Calculated properties

| crystal | symmetry | case | method | remark | formation energy [eV] |
|---|---|---|---|---|---|
| Hf1 N3 Zr2 | P-6m2 | neutral missing zirconium atom (VZr) (site 2 of 3), 48-atom cell, from the pure elements | PBEsol | - | 4.66 |
| Mg5 O6 Zn1 | P-3m1 | neutral missing oxygen atom (VO) (site 1 of 3), 48-atom cell, from the pure elements | HSE06 | doubtful: it includes the strain energy of another functional's geometry | 6.97 |
| MgMn2Cl6 | C2/m | neutral Cu interstitial, 36-atom cell, from the pure elements | r²SCAN | not the ground state; doubtful: it includes the strain energy of another functional's geometry | 2.85 |
| Ge1 Si7 Ti3 V1 | P2 | neutral missing silicon atom (Va_Si) (site 6 of 7), 36-atom cell, from the pure elements | r2SCAN+SOC | doubtful: it includes the strain energy of another functional's geometry | 2.06 |
| La1 N2 O1 Ta1 | Pmc21 | neutral missing nitrogen atom (VN) (5-fold site), 40-atom cell, from the pure elements | optB86b-vdW | doubtful: it includes the strain energy of another functional's geometry | 3.62 |
| MgLa2Ni4Sb3 | P-4m2 | neutral La vacancy, 30-atom cell, from the pure elements | r²SCAN | - | 3.97 |
| N1 Zn1 Zr2 | P63/mmc | neutral missing nitrogen atom (VN), 32-atom cell, from the pure elements | HSE06 | doubtful: it includes the strain energy of another functional's geometry | 4.50 |
| ordered AlP0.4As0.2Sb0.4 | Cm | neutral phosphorus-on-aluminum antisite (PAl) (next to 1 P and 3 Sb), 30-atom cell, from the pure elements | SCAN+rVV10 | doubtful: it includes the strain energy of another functional's geometry | 2.13 |
| ordered PbS0.5Se0.375Te0.125 | P-1 | neutral missing selenium atom (VSe) (site 2 of 2), 32-atom cell, from the pure elements | PBEsol | - | 2.23 |
| Ga3PAs2 | Pm | neutral As vacancy (site 4 of 4), 24-atom cell, from the pure elements | PBEsol+D3(BJ) | - | 3.02 |
| In1 La2 Si2 | P4/mbm | neutral lanthanum-on-indium antisite (LaIn), 30-atom cell, from the pure elements | r2SCAN+SOC | - | 0.24 |
| Li1 Po2 Y1 | R-3m | neutral missing yttrium atom (VY), 28-atom cell, from the pure elements | HSE06 | doubtful: it includes the strain energy of another functional's geometry | 6.11 |
| Ba2Au3Si | Pmm2 | neutral Si vacancy, 24-atom cell, from the pure elements | TM | doubtful: it includes the strain energy of another functional's geometry | 0.81 |
| Hg3 Se1 Te2 | P3m1 | neutral mercury-on-selenium antisite (HgSe) (site 2 of 2), 36-atom cell, from the pure elements | SevenNet-0 (machine-learned potential) | - | 0.67 |
| Cu1 In1 Se8 Ti4 | I-4m2 | neutral missing selenium atom (VSe) (next to 1 Cu and 3 Ti), 28-atom cell, from the pure elements | BLYP | doubtful: it includes the strain energy of another functional's geometry | 2.32 |
| Al3 Ir1 Ta2 | P63/mmc | neutral iridium-on-tantalum antisite (IrTa), 36-atom cell, from the pure elements | HSE06 | doubtful: it includes the strain energy of another functional's geometry | -0.05 |
| Co5 Ir1 | Cm | neutral missing cobalt atom (VCo) (site 1 of 5), 36-atom cell, Co-rich | r²SCAN | - | 1.73 |
| Al4 B1 Ga3 N8 | Cm | neutral missing aluminum atom (VAl) (site 3 of 3), 32-atom cell, from the pure elements | PBEsol | doubtful: the cell, or its vacuum, may be too small for this result | 7.50 |
| K2 Li1 Sb1 | Cmcm | neutral missing potassium atom (VK), 32-atom cell, from the pure elements | LDA | doubtful: it includes the strain energy of another functional's geometry | 2.02 |
| Ta7Mo | R-3m | neutral Ta vacancy (next to 14 Ta), 32-atom cell, Mo-rich | GAM | doubtful: it includes the strain energy of another functional's geometry | 4.97 |
| Ag3 Si1 Te4 | Pmn21 | neutral missing silicon atom (VSi), 32-atom cell, from the pure elements | rMS-RPBEl | doubtful: it includes the strain energy of another functional's geometry | 1.41 |
| Mg1 O1 Sr3 | Pm-3m | neutral missing strontium atom (VSr), 40-atom cell, from the pure elements | r²SCAN | doubtful | 1.27 |
| Y8As4PSe3 | R-3m | neutral P-on-As antisite (site 1 of 2), 32-atom cell, from the pure elements | HSE06 | doubtful: it includes the strain energy of another functional's geometry | -0.04 |
| ordered Zr0.5Ti0.5AsTe | Imm2 | neutral zirconium-on-titanium antisite (ZrTi), 30-atom cell, from the pure elements | r²SCAN | - | -0.68 |